formula & space group & system & theory & remark & result & experiment \\
\hline
cuprous oxide (Cu₂O) & #224 & Na-for-Cu substitution, 1 in 16 & DFT (LDA) & - & computed widest gap near the Fermi level 0.596 eV; computed gap between filled and empty levels 0.596 eV & undoped Cu2O (cuprite, Pn-3m): band gap = 2.17 eV \\
AlScN₂ & #156 & Sn-for-Al substitution (site 1 of 2), 1 in 8 & r²SCAN+rVV10 & doubtful: it includes the strain energy of another functional's geometry & substitution energy 4.67 eV & - \\